First-principles data

Compound, Symmetry, Case, Functional, Result
PbZnTe2, "R3m, No. 160", "isolated sheet, 1L", HSE06+BSE, binding energy of the lowest direct exciton 0.414 eV; energy of the lowest bright exciton 1.728 eV
PbO2(100) slab, "C2/m, No. 12", 7.8 Å thick film, HSE06+BSE, binding energy of the lowest direct exciton 0.877 eV; energy of the lowest bright exciton 0.882 eV
GeP, "R-3m, No. 166", "isolated sheet, 1L", HSE06+BSE, binding energy of the lowest direct exciton 0.502 eV; energy of the lowest bright exciton 2.328 eV
BaSb2AlGaO7, R3, -, HSE06+BSE, binding energy of the lowest direct exciton 0.822 eV; energy of the lowest bright exciton 3.790 eV; refractive index at 589 nm with excitons 2.026
YHBrI, "P63mc, No. 186", "isolated sheet, 1L", HSE06+BSE, binding energy of the lowest direct exciton 1.083 eV; energy of the lowest bright exciton 3.363 eV
SrBeSbH, P3m1, "(11-20) surface, 4.2 Å film", HSE06+BSE, binding energy of the lowest direct exciton 1.172 eV; energy of the lowest bright exciton 1.315 eV
ordered InTe0.5S0.5, "R3m, No. 160", "isolated sheet, 1L", HSE06+BSE, binding energy of the lowest direct exciton 0.483 eV; energy of the lowest bright exciton 1.143 eV
HfSeHBr, R3m, "sheet, 1 layer", HSE06+BSE, binding energy of the lowest direct exciton 0.832 eV; energy of the lowest bright exciton 2.263 eV